Calculated properties

DFT (r2SCAN) run on Zr2FeNiIr2Al2 in P-4m2 finished: magnetization M = 0.00 Bohr magnetons per atom
DFT (r2SCAN) run on Cs2Na2IrO4 in C2/m finished: magnetization M = 0.00 Bohr magnetons per atom
r2SCAN+U run on Na2NiV2O4F6·2H2O in P21/c finished: magnetization M = 0.10 Bohr magnetons per atom
r2SCAN+U run on RbCeScCl6 in C2/c finished: magnetization M = 0.22 Bohr magnetons per atom
DFT (r2SCAN) run on Ni3Cu in Cmmm finished: magnetization M = 0.45 Bohr magnetons per atom
DFT (r2SCAN) run on LuMn2 in Cmcm finished: magnetization M = 0.01 Bohr magnetons per atom
DFT (r2SCAN) run on Sr4YTi3O12 in Im-3m finished: magnetization M = 0.05 Bohr magnetons per atom
DFT (r2SCAN) run on K2PuHfO6 in Fm-3m finished: magnetization M = 0.00 Bohr magnetons per atom
r2SCAN+rVV10 run on Ta2NiS4 in P-3m1 finished: magnetization M = 0.00 Bohr magnetons per atom
DFT (r2SCAN) run on Ni2PtSe4 in P-1 finished: magnetization M = 0.00 Bohr magnetons per atom
r2SCAN+U+rVV10 run on NiF4 in C2/m finished: magnetization M = 0.40 Bohr magnetons per atom
DFT (r2SCAN) run on LaCo2SnSb in P4/nmm finished: magnetization M = 0.00 Bohr magnetons per atom